| Compound | Case | Theory | Remark | Result |
|---|---|---|---|---|
| reaction AlH(N(CH3)2)2* → AlH(N(CH3)2)* + N(CH3)2* on Al/Cu-terminated θ-CuAl2(101) | - | optB88-vdW//rev-vdW-DF2 | this method puts whole depositions too far uphill | ΔE of reaction with adsorbates at infinite separation 0.19 eV |
| InN(000-1) surface with spectator H adatoms away from the reaction site | reaction CH3* + H* → CH4(g) (recombinative desorption) at two neighbouring top atoms (N-CH3 and N-H), H on three top atoms in four, 1.30 nm² cell | rev-vdW-DF2//r2SCAN+rVV10 | not checked against measurements | reaction energy to the separated products 3.65 eV |